First-principles data

formula; space group; case; theory; remark; result
molybdenum; Im-3m; (001)[100] shear loading, all other σij = 0; r²SCAN; -; "volume change (at 21% shear strain) 2.0 %; volume change (at 24.5% shear strain) 2.7 %; volume change (at 26.2% shear strain) 3.1 %; volume change (at 28% shear strain) 3.4 %"
amorphous SiO2 with 4.1 OH/nm²; -; dichlorodimethylsilane adsorbed, at a gas pressure of 10 Pa, in a 1.45 nm² simulation cell; transition-state theory on HSE06-D3(BJ)//r²SCAN+rVV10; "not checked against measurements; one patch of a glass that a learned potential made; the slab has a lower form"; log10 of the equilibrium fractional coverage by the intact molecule, ignoring reactions (250 °C) -4.1
subsurface N interstitial in NiSi(111) (Ni/Si termination); -; axes b < a < c, the most weakly bound atom of an adsorbed layer of 10.4 N atoms/nm² (8 per cell), with the others left on the surface, most stable site 2.15 to 4.3 Å deep; BEEF-vdW on rescaled rev-vdW-DF2 geometries; the same calculation in rev-vdW-DF2 missed its lab check on pure metals; energy relative to N on the surface 1.60 eV
the aqueous cleavage of the Si-C bond of Si(OH)F2-CH2SiH3 (a cluster model of SiC or SiCO) by OH⁻; -; 3 further explicit waters, etchant at 1 mol/L, associative path; PBE0-D3(BJ)/SMD//B3LYP-D4; this method missed its lab check; "Gibbs energy barrier at 25 °C (largest rise from the reactants or any minimum reached first) 120.6 kJ/mol; log10 of the Eyring rate per bond in s⁻¹ (25 °C, 1 mol/L of etchant) -8.3"
loss of I⁻ from SiF2BrI on gas-phase electron attachment to leave neutral SiF2Br; -; -; ωB97M-V//ωB97X-D3(BJ); not checked against measurements; thermochemical threshold energy at 0 K 0.30 eV
amorphous Si2N2O with 1.7 NH2/nm², 3.4 OH/nm² and 3.4 NH/nm²; -; band of the symmetric Si-N stretch of NH bonded to two Si (one mode per cell), lateral cell size 1.2 nm²; r²SCAN+rVV10; "such values missed their lab check in r2SCAN+rVV10; one small patch, and a learned potential made the glass; less sure, as it couples to atoms that were held"; harmonic wavenumber 803 cm-1
V_O with added F near the a-HfO2/a-InGaZnO4 interface; -; d_int = 2.4 Å (in a-InGaZnO4, from interface #1); r²SCAN; "one site in one model; shallow levels aren't counted; includes a wider rearrangement of the stack"; stable charge across the gap of amorphous InGaZnO4 1 e
aqueous-phase reaction of In(OH)2(OIn(OH)2(H2O))(H2O) with NH3 to give In(OH)2(NH2)(H2O) and In(OH)3(H2O); -; solutes in molecular (undissociated) form, 1 M in pure water, implicit solvation only; ωB97M-V/C-PCM//B3LYP-D4; checked against only a few measurements; Gibbs energy of reaction at 25 °C 4.2 kJ/mol
amorphous HfO2 with 6.7 OH/nm²; -; "reaction C5H13O2Si* + H2 → C5H14O2Si + H* at a full inhibitor layer of trimethoxy(propyl)silane (bound by Si(nPr)(OMe)3 + H* → SiC5H13O2* + CH4O; 2.5 per nm²), lateral cell area: 1.19 nm²"; ωB97M-V//r²SCAN+rVV10; "r2SCAN+rVV10 missed its lab check on layers' densities and losses; a higher saddle may lie on the way; one patch of a glass that a learned potential made; the reference surface relaxed to a lower form"; "activation barrier (from the adsorbed state) 2.11 eV; transition-state energy (relative to the separated reactants) 2.05 eV"
potassium copper selenide (KCu2Se2); I4/mmm; r²SCAN geometry; r²SCAN + Boltzmann transport with a constant mean free path; not checked against measurements; "transverse orbital magnetoresistance Δρ/ρ (averaged over three axes, with field times mean free path at 100 T nm) 1.0 %; transverse orbital magnetoresistance Δρ/ρ (averaged over three axes, with field times mean free path at 1000 T nm) 40 %; longitudinal orbital magnetoresistance Δρ/ρ (averaged over three axes, with field times mean free path at 100 T nm) 0.28 %; longitudinal orbital magnetoresistance Δρ/ρ (averaged over three axes, with field times mean free path at 1000 T nm) 4.4 %"
gas-phase reaction Sn(OiPr)4 + H2O → Sn(OH)(OiPr)3 + iPrOH; -; -; PBE0-D3(BJ); -; "magnitude of the transition state's imaginary frequency 960 cm-1; O-H distance in the transition state (breaking bond) 1.243 Å; Sn-O distance in the transition state (breaking bond) 2.122 Å; O-H distance in the transition state (forming bond) 1.185 Å; Sn-O distance in the transition state (forming bond) 2.157 Å"
cobalt disilicide; Fm-3m; shear displacement of 1/2[1-10] across the (111) slip plane, slip between atomic layers 1.57 Å apart, 2% in-plane biaxial tension; r²SCAN; not checked against measurements; "unstable stacking fault energy (relaxed only along the normal) 1665 mJ/m²; fraction of the slip at the energy's maximum (relaxed only along the normal) 0.5; greatest restoring stress (relaxed only along the normal) 17.25 GPa"